Simulation summary

According to GGA-PBE, Na3As-type Na3Sb (pressurized to 0.5 GPa) has a calculated electronic band gap of 0.5 eV. Experiment gives Na3Sb (hexagonal, Na3As type, P63/mmc) a band gap of 1.1 eV (n-type).

According to HSE, TaNbSe5 (space group Pm) has a calculated electronic band gap of 0.0 eV.

At the LDA level, SnSi3 (space group P3m1) (+1.6% [11-20] uniaxial strain, lateral dimensions fixed) shows a calculated electronic band gap of 0.0 eV.

According to PBE0, orthorhombic BaTiO3 (-1.2% (001) biaxial strain) has a calculated electronic band gap of 4.3 eV. When BaTiO3 (P4mm) is measured, the band gap is 3.3 eV (n-type).